Calculated properties

* free pair of neutral sodium and krypton atoms, lowest-energy state found, separate α and β spatial orbitals: scalar-relativistic LDA (remark: unlike r2SCAN's) net number of unpaired spins at a separation of 0.3 Å 1
* interstitial oxygen in amorphous indium gallium zinc oxide (In:Ga:Zn = 3:2:1), incorporated as peroxide when the defect charge is 0, one O forming bonds of 2.10 and 2.12 Å to In, the other of 2.18 Å to Zn and 2.21 Å to In: HSE06 (relaxed in HSE06) (remark: a learned potential made the glass; not checked against measurements, and a related check on crystals missed; one site in one model) ε(0/2−) − E_v 1.43 eV
* Ca2Pd2Ag [#71], r2SCAN-relaxed structure, a < b < c: PBEsol + Boltzmann transport with a constant relaxation time (remark: the same calculation in r2SCAN missed its lab check on Hall coefficients for a constant mean free path) ordinary R_H at 295 K (H ∥ a, low-field limit, negative if electron-like) -2.28 ×10⁻¹⁰ m³/C, ordinary Hall coefficient for B ∥ b and ω_cτ ≪ 1 at 295 K (R_H < 0 for electrons) -4.03 ×10⁻¹⁰ m³/C, ordinary Hall coefficient R_0 in the low-field limit (T = 295 K, H ∥ c, negative for electrons) -1.37 ×10⁻¹⁰ m³/C, ordinary Hall coefficient R_0 in the weak-field limit at 295 K, averaged over directions (negative for electron-like carriers) -2.56 ×10⁻¹⁰ m³/C
* the reaction CH3N(CH)NH2* → CH3NCH* + NH2* on Ru(0001): r²SCAN+rVV10//rev-vdW-DF2 (remark: not checked against measurements) ΔE of reaction with adsorbates at infinite separation -1.76 eV
* GaN (wurtzite), B content 16.7% of cation sites, (0001)-oriented film at -1% biaxial strain, single Ga40B8N48 special quasirandom structure: r²SCAN+rVV10 (remark: not checked against measurements) a 3.040 angstrom, unit-cell parameter c 5.065 angstrom
* gas-phase dissociation AlCl2(NHMe)⁻ → AlCl2 + NHMe⁻: ωB97M-V//ωB97X-D3(BJ) (remark: not checked against measurements) dissociation energy at 0 K 4.46 eV
* m-phase HfO2 (P21/c) with a tin content of 6.25% of all cations, coherent with the (111) plane of the polar phase at 0% biaxial strain, in its own most stable orientation, one SQS supercell (Hf30Sn2O64): r2SCAN meta-GGA (remark: not checked against measurements) mean static dielectric constant at fixed strain 25.3, static permittivity normal to the film at fixed strain, with its long axis at about 55° to the film's normal, its twofold axis at about 55° to the film's normal and the normal within its acute angle 20.3, average high-frequency dielectric constant ε_∞ 4.51, smallest principal value of ε_r^S (static) 15.1, intermediate principal clamped static permittivity ε^S 22.8, maximum principal value of the clamped static dielectric tensor (constant strain) 37.9
* amorphous SiO2 with 4.1 OH per nm², carrying the product of O-H* + Mo(PhEt)2 → O-Mo(PhEt)(PhEt·H)*, reaction Mo(PhEt)(PhEt·H)* + H2 → Mo(PhEt·H)(H2)* + PhEt (with the co-reactant's H-H bond parted), 1.45 nm² supercell: optB88-vdW//r²SCAN+rVV10 (remark: not checked against measurements; a structure isn't fully relaxed; one patch of a glass that a learned potential made; the precursor's own reaction is doubtful; the slab has a lower form) E(separated products) − E(separated reactants) 2.51 eV
* Al on the Ti site at the (011) twin boundary in C54 TiSi2, area per solute 1.13 nm², axis convention a < b < c: r2SCAN meta-GGA (remark: not checked against measurements; the fracture surfaces are metastable) ΔW_sep per solute atom (Rice-Wang), solute at the most stable site of either fracture surface, negative for embrittlement -1.95 eV, ΔW_sep per unit area with the solute on its preferred fracture surface, at the most stable site -0.28 J/m², energy to transfer the solute from a substitutional site in bulk TiSi2 to its most stable site on either fracture surface -2.47 eV
* baddeleyite-type HfO2, point defect Au_Hf, charge +2, spin 1/2, about C1 symmetry, nucleus: Hf with 7 O at 2.01 to 2.29 Å, 2.19 Å from the atom with the most spin, mean of 2 alike: DD-PBE0 on HSE06 geometries spin density integrated over the atom's Voronoi cell -0.010 electrons
* rock salt GaN with Dy on 8.33% of the cation sites, stress-free, one quasi-random Ga44Dy4N48 cell: HSE06 on r²SCAN+rVV10 geometries (remark: the same calculation in r2SCAN+rVV10 missed its lab check) ΔE vs. wurtzite (B4) 823.5 meV per formula unit
* In-Ga-O in the amorphous phase (In:Ga at. ratio 3:1), O atom (bonded to 1 In and 3 Ga; 3.10 Å from the defect) at interstitial H (charge +1; as a hydroxyl; nearest metals In at 2.8 Å, Ga at 2.9 Å, In at 2.9 Å, In at 3.1 Å and In at 3.1 Å): r2SCAN meta-GGA (remark: not checked against measurements; a learned potential made the glass; includes a lasting rearrangement of the glass; without the cell's charged background, about 0.2 eV higher per unit of positive charge; with the core hole its sign may differ) initial-state O 1s core-level shift (CLS) from the mean O binding energy in the defect-free film 0.19 eV, defect-induced initial-state shift in the O 1s binding energy of the same atom 0.03 eV
* CH3CHCHC(CH3)O adsorbate on the Co/Si-terminated CoSi2(110) facet: detailed balance with unit sticking on optB88-vdW//rev-vdW-DF2 (remark: the same calculation in rev-vdW-DF2 missed its lab check on binding energies) log10 of the rate constant for desorption in s⁻¹ at 200 °C -3.1, log10 of the rate constant for desorption in s⁻¹ at 300 °C 0.8, log10 of the rate constant for desorption in s⁻¹ at 400 °C 3.5
* water molecule taken up intact or as two OH groups by an amorphous oxide of indium, gallium and zinc in the atomic ratio 1:3:2, at a site beside a void where it rests at charge 0 as two hydroxyls, with O bonded to Ga at 1.81 Å, Zn at 1.97 Å, and O bonded to Ga at 1.91 Å, Ga at 2.05 Å, Zn at 2.24 Å: HSE06 hybrid DFT (remark: a learned potential made the glass; not checked against measurements, and a related check on crystals missed; one site in one model) relative energy of the two-OH form (intact molecule taken as zero) -0.25 eV
* N_O in a-InGaZnO4, O site originally coordinated by Ga (1.91 Å) and three In (2.14, 2.26 and 2.33 Å): HSE06 hybrid DFT (remark: a learned potential made the glass; not checked against measurements, and a related check on crystals missed; the RPA puts such levels lower in energy; one site in one model) E_c − ε(+/−) 1.15 eV
* free pair of neutral zinc and niobium atoms, zero of energy at infinitely separated atoms, lowest electronic state obtained: scalar-relativistic r²SCAN (remark: not checked against measurements) interatomic potential energy U(r) at r = 1.3 Å 35.96 eV, interatomic potential energy U(r) at r = 1.4 Å 23.89 eV, interatomic potential energy U(r) at r = 1.5 Å 15.88 eV, interatomic potential energy U(r) at r = 1.6 Å 10.53 eV, interatomic potential energy U(r) at r = 1.8 Å 4.403 eV, interatomic potential energy U(r) at r = 2 Å 1.523 eV
* [MoO2(C6H5O3)(OH)(H2O)](aq), distorted octahedral, singlet, ligand bound by 1 carbonyl O and 1 phenolic O; ligand, in any protonation state: maltolate: B3LYP-D4/C-PCM with no outer waters bond length r(O-H) at the H bearing the most positive charge 0.971 angstrom, vibrational zero-point energy 384.5 kJ mol⁻¹, molybdenum coordination number (CN) 6
* polar o-phase of ZrO2 (Pca2_1) with Sn substituting 3.12% of the cations and 1.56% of the O sites left vacant without charge compensation, σ = 0, Zr31SnO63 SQS (one configuration), monodomain, direction 1 = longest axis, direction 3 = +P defined from the fluorite structure: GGA-PBEsol (remark: not checked against measurements) piezoelectric tensor component e33 -1.41 C m⁻², piezoelectric tensor component e31 -1.58 C m⁻², piezoelectric tensor component e32 -1.91 C m⁻², piezoelectric tensor component e15 -0.28 C m⁻², piezoelectric tensor component e24 0.77 C m⁻²
* amorphous In-Ga-Zn oxide (In:Ga:Zn = 10:1:1), In atom (bonded to 6 O; 2.64 Å from the defect) at interstitial H (charge +1; as a hydroxyl; nearest metals Ga at 2.4 Å, In at 2.6 Å, In at 2.9 Å, In at 3.1 Å and In at 3.3 Å): r2SCAN meta-GGA (remark: not checked against measurements; a learned potential made the glass; includes a lasting rearrangement of the glass; without the cell's charged background, about 0.2 eV higher per unit of positive charge; with the core hole its sign may differ) initial-state In 1s core-level shift (CLS) from the mean In binding energy in the defect-free film 0.09 eV, defect-induced initial-state shift in the In 1s binding energy of the same atom -0.10 eV
* vacancy-compensated N-doped tetragonal ZrO2 (P42/nmc), with N on 3.12% of anion sites and vacancies on 1.56% of O sites, in-plane lattice fixed to that of the (001)-oriented polar phase under +2% biaxial strain, own lowest-energy orientation, Zr32O61N2 supercell: DFT-LDA (remark: not checked against measurements; the tetragonal cell is distorted, and is tetragonal only on average) average high-frequency dielectric constant ε_∞ 5.33
* CaZnSn [P63mc], r2SCAN structure: LAK average Fermi velocity 5.96 ×10⁵ m/s
* 4H-SiC (space group P6₃mc) in which Ga replaces 2.08% of the Si atoms (1.0×10²¹ cm⁻³), ordered array of neutral impurities on hexagonal (h) sites, 4 nearest-neighbor C, pure host's r2SCAN lattice, local symmetry 3m, spin-orbit coupling neglected: TASK on r²SCAN geometries (remark: the same calculation in HSE06 missed its lab check; another form is close in energy, and other methods may prefer it) calculated doping-induced band gap change between the host-like band edges -0.011 eV
* Heusler ScCu2Ga [#225], crystal structure from r2SCAN: HSE06 hybrid DFT Sharvin conductance per unit area through the (001) plane 0.513 ×10¹⁵ S/m², Sharvin conductance per unit area through the (110) plane 0.525 ×10¹⁵ S/m², Sharvin conductance per unit area through the (111) plane 0.556 ×10¹⁵ S/m²
* gas-phase reaction PMe2(SMe) → PMe2 + SMe: r²SCAN-D4//PBE0-D3(BJ) (remark: not checked against measurements) bond strength as the dissociation enthalpy at T = 298 K 264.7 kJ mol⁻¹